| formula | space group | case | functional | remark | isotropic ¹³C hyperfine coupling a [MHz] | axial ¹³C hyperfine coupling b (A∥ = a + 2b) [MHz] |
|---|---|---|---|---|---|---|
| 4H-carborundum | P6₃mc | fluorine in an interstitial position neighboring titanium at the silicon position, 4H polytype, charge 0, spin 1/2, on the quasi-cubic site of Si, about Cs symmetry, nucleus: C with 4 Si at 1.88 to 1.90 Å, 5.05 Å from the atom with the most spin | r²SCAN on HSE06 geometries | this charge is never the stable one; in a test radical the isotropic part was over 25% off the all-electron value | 16.4 | 1.02 |